First-principles data

When a complex of a vacancy on the Si sublattice and a C-on-Si antisite in 4H-silicon carbide (4H polytype, charge -3, spin 1/2, on the hexagonal site of Si and the quasi-cubic site of Si, about Cs symmetry, nucleus: C with 1 C at 1.57 Å and 2 Si at 1.88 Å, with the most spin) is calculated with HSE06, the ¹³C Fermi contact term a is 125 MHz, the ¹³C anisotropic hyperfine parameter b (A∥ = a + 2b) is 66.7 MHz, the net spin within the atom's Voronoi cell is 0.742 electrons, the integrated s spin density inside the atomic PAW sphere is 0.031 electrons and the site-projected net spin of p character (PAW sphere) is 0.376 electrons.